Compound & Symmetry & System & Method & QTAIM atomic charge of Ge in the ground state [e] \\
\hline
beta-silicon nitride & P6$_{3}$/m & Ge$_{\mathrm{Si}}$-Ge$_{\mathrm{Si}}$, charge -2, atom: Ge with 3 N at 1.95 to 2.00 Å, part of the defect & r²SCAN & 1.11 \\